DFT results

a-InGaZnO4 obtained at a quenching rate of 3 K ps⁻¹, O atom (bonded to 1 In, 1 Ga and 1 Zn; to 1 In, 1 Ga and 2 Zn without the defect; 2.45 Å from the defect) at an O vacancy holding two H (charge +2; as one H on metal and a hydroxyl; the missing O was bonded to 1 In, 1 Ga and 1 Zn; nearest metals In at 2.0 Å, Ga at 2.0 Å, Zn at 2.5 Å, Zn at 2.9 Å and Ga at 2.9 Å) by LAK on r2SCAN geometries (remark: such values missed their lab check; a learned potential made the glass) → ¹⁷O quadrupole coupling constant (C_Q) -4.25 MHz